Simulation summary

According to DFT-LDA, CsRbCd₂Br₆ in No. 225 (remark: doubtful: it includes the strain energy of another functional's geometry) has an energy of mixing ΔE_mix (reference states: CsCdBr₃ and RbCdBr₃, both in space group Pm-3m) of 0.168 meV per atom.